DFT results

HSE06+D3 gives chalcopyrite CdGeAs2 (I-42d) a net magnetic moment μ of 0.0 μB per atom. r2SCAN predicts that ThGa₃N (P4/nmm, #129) has a net magnetic moment μ of 0.0 μB per atom. r2SCAN+rVV10 predicts that BaTiO3 (Cmcm) has a net magnetic moment μ of 0.0 μB per atom. r2SCAN predicts that FeB-type HfSi has a net magnetic moment μ of 0.0 μB per atom. r2SCAN+rVV10 predicts that antiperovskite Sc3InB (Pm-3m) has a net magnetic moment μ of 0.0 μB per atom. r2SCAN+rVV10 gives CuAu-type CuInTe₂ a net magnetic moment μ of 0.0 μB per atom. r2SCAN gives ThAu3 (Pmmn) a net magnetic moment μ of 0.0 μB per atom. r2SCAN gives diaspore (AlO(OH)) (Pnma, #62) a net magnetic moment μ of 0.0 μB per atom. r2SCAN gives Li2AcRh3 (P6/mmm) (remark: the magnetic order is undecided) a net magnetic moment μ of 0.0 μB per atom. PBE gives Pa₃O₆Cl (R3̄m, #166) a net magnetic moment μ of 0.2 μB per atom. r2SCAN predicts that Pb₃BrF₅ (Pm, #6) has a net magnetic moment μ of 0.0 μB per atom. r2SCAN gives FeSi-type PtAl a net magnetic moment μ of 0.0 μB per atom.